Calculated properties

formula; symmetry; theory; remark; B/G ratio; P-wave velocity V_P [km/s]; shear wave velocity [km/s]; Debye-averaged speed of sound [km/s]; Debye characteristic temperature [K]; κ_ph,min [W/(m·K)]
Ca2PdPtGe4; Amm2; r2SCAN; metallic, and in good metals electrons carry most of the heat; 2.42; 3.89; 2.01; 2.25; 249; 0.61
CdSe2O5; C2/c; r2SCAN; -; 2.38; 3.48; 1.81; 2.02; 243; 0.64